Calculated properties

We ran r²SCAN on a substitutional tantalum impurity at the gallium site (Ta_{Ga}) in zinc-blende gallium arsenide (space group No. 216) (net spin 0 μB at charge +2 and 1 μB at charge +1) (remark: this method missed its lab check) and found that its transition level above valence band (+2/+1) is 0.05 eV and its transition level below conduction band (+2/+1) is 0.91 eV.
When a C atom (in C6H18N3Sn; bonded to 3 H and N; one of 6 alike) of reacted Sn(NMe2)4 (split into C6H18N3Sn (on Ta) and C2H6N (on Ta)) on distorted, bare (100) slab of cubic TaN (coverage 0.65 per nm²) is calculated with r2SCAN+rVV10 (remark: the thin slab distorts; the surface is metastable, as it has a lower form; other products may be lower), the shortest bond length C-H is 1.09 Å, the longest bond length C-H is 1.10 Å, the bond length C-N is 1.48 Å and the height above the adsorbate-free surface's top heavy atom is 2.3 Å.
When an In atom (bonded to 6 O; 3.05 Å from the defect) at an O vacancy holding two H (charge +2; as one H on metal and a hydroxyl; the missing O was bonded to 4 In; nearest metals In at 1.9 Å, In at 2.0 Å, In at 2.4 Å, In at 2.6 Å and In at 3.3 Å) in a-In-Zn-O (cation ratio In:Zn = 2:1) is calculated with LAK on r2SCAN geometries (remark: such values missed their lab check, which had only other elements; a learned potential made the glass; includes a lasting rearrangement of the glass), the quadrupole coupling C_Q of ¹¹⁵In is -99 MHz.
When an In atom (neighbours O at 2.08, 2.11, 2.13, 2.31 and 2.41 Å; H at 1.94 Å; nearest metal In at 3.12 Å; 1.94 Å from the defect) at an O vacancy holding two H (charge +2; as one H on metal and a hydroxyl; the missing O was bonded to 3 In and 1 Ga; nearest metals In at 2.1 Å, In at 2.2 Å, Ga at 2.4 Å, In at 2.4 Å and Ga at 3.7 Å) in amorphous mixed oxide of indium, gallium and zinc in the atomic proportions 3:2:1 is calculated with LAK on r2SCAN geometries (remark: such values missed their lab check, which had only other elements; a learned potential made the glass), the quadrupole coupling C_Q of ¹¹⁵In is 335 MHz and the field-gradient asymmetry η is 0.34.
We ran HSE06 ΔSCF on r2SCAN+rVV10 geometries on a C atom (in C9H17HfN2O3; bonded to H, 2 C and Hf; C-C 1.38 to 1.42 Å, C-Hf 2.52 Å) of the adsorbed product of the step O-Hf(C5H5)(NMe2)2* + O3 → O-Hf(NMe2)2(C5H5O3)* (earlier: HfCp(NMe2)3 binds at O-H and loses NMe2 as HNMe2) on hydroxylated m-HfO2(-111) with terminal and bridging OH coverages of 2.3 and 2.3 nm⁻² (coverage 0.76 per nm²) (remark: not checked against measurements; the product may have lower forms) and found that its core-level C 1s binding-energy shift (relative to C bonded to H, 2 C and Hf in gaseous HfCp(NMe2)3) is 0.26 eV.
When the gas-phase protolysis NbH3Cp2 + N2H4 → NbH2(NH2NH)Cp2 + H2 is calculated with PW6B95-D3(BJ) on a saddle from the learned potential OrbMol-v2 (remark: not checked against measurements; DFT didn't confirm this saddle), the transition-state electronic energy relative to the separated reactants (singlet path) is 190.3 kJ/mol.
When a substitutional bromine impurity at the fluorine site (Br_{F}) in rhombohedral aluminium fluoride is calculated with r2SCAN with HSE06 band edges (remark: such peaks were too low in GaN), the emission peak if radiative (electron capture at charge +1) is 5.55 eV.
When W substituting for Zn, with H added, near the a-HfO2/a-InGaZn4O7 interface (2.7 Å into the amorphous InGaZn4O7 from interface 1) is calculated with r²SCAN (remark: one site in one model; shallow levels aren't counted; includes a wider rearrangement of the stack; its depth differs with its charge), the stable charge across the gap of amorphous InGaZn4O7 is 5 e.
We ran HISS on O_i near the interfaces of HfO2 with a SiO2 interlayer on Si(110) (0.9 Å into the amorphous SiO2 from interface 3, the second interface of SiO2 with HfO2, bonded to 1 Hf + 1 O + 1 Si at charge 0, bonded to 1 Hf + 1 Si at charge -2, Fermi level at the VBM of Si, against O2 molecules) (remark: one site in one model; includes a wider rearrangement of the stack; not converged with the cell's size; not checked against measurements) and found that its formation energy (charge -2) is 1.63 eV.
We ran r²SCAN on zinc-blende-type ZnO alloyed with Li and Sc at cation fractions of 16.7% and 16.7%, respectively (stress-free, one quasi-random Zn32Li8Sc8O48 cell) (remark: not checked against measurements) and found that its energy relative to the wurtzite phase is 21.4 meV per formula unit.
When Si-doped wurtzite AlN with Si on 6.25% of cation sites and charge-compensating vacancies on 2.08% of cation sites ((0001) film at +3% biaxial strain, one quasi-random Al44Si3N48 cell, uniform polarization reversal through the layered hexagonal structure) is calculated with r2SCAN+rVV10, the volume per cation site (at the transition state) is 18.72 Å³, the c/a ratio (at the transition state) is 1.335 and the calculated band gap (at the transition state) is 3.84 eV.
When the reaction Sn(OCH3)* + F* + CH3OH(g) → Sn(OCH3)2* + HF(g) at a top Sn atom (originally bonded to 6 F) on SnF4 (001) (1.65 nm² cell) is calculated with r2SCAN+rVV10 (remark: not checked against measurements), the reaction energy of the ligand's uptake is 0.18 eV.
We ran HSE06 on r2SCAN geometries on an In atom (bonded to 5 O; 2.55 Å from the defect) (the lower in coupling of 2 such) at interstitial H (charge +1; as a hydroxyl; nearest metals In at 2.5 Å, In at 2.6 Å, In at 2.6 Å, In at 2.7 Å and In at 3.2 Å) in amorphous In-Ga-Zn oxide (In:Ga:Zn = 10:1:1) (remark: such values missed their lab check, which had only other elements; a learned potential made the glass) and found that its quadrupole coupling C_Q of ¹¹⁵In is -295 MHz.
We ran TASK on r2SCAN+rVV10 geometries on 2H-MoSe2 (space group P63/mmc) with Sb replacing 2.08% of the Se atoms (6.7×10²⁰ cm⁻³) (bulk layered crystal, periodic array of neutral dopants, at the undoped r2SCAN+rVV10 lattice, no spin-orbit coupling) (remark: not checked against measurements; the sampled k-points may miss some valleys) and found that its Fermi level below the valence band edge (undoped host with as many holes in jellium) is 0.304 eV.
We ran rev-vdW-DF2 on CH3CHCH2* on Si-terminated IrSi(011) (b < a < c) at a preadsorbed Cl coverage of 5.1 nm⁻² (1.57 nm² cell) and found that its shortest bond from adsorbate C to surface Ir is 2.20 Å, its shortest bond from adsorbate C to surface Si is 1.89 Å, its longest C-H bond length within the adsorbate is 1.11 Å and its longest C-C bond length within the adsorbate is 1.53 Å.
When an O3≡Si• dangling bond near the SiO2/Si0.75Ge0.25(110) interface, with the Si0.75Ge0.25 pseudomorphically strained to Si (4.3 Å into the amorphous SiO2 from interface 2, total charge 0, reaction: Si• + HCl → Si-Cl + H) is calculated with LC-ωPBE (remark: one path at one site in one model; an end point may not be fully relaxed; a higher saddle may be missing; not checked against measurements), the energy of the transition state relative to the neutral dangling bond alone and HCl in the gas is 1.95 eV.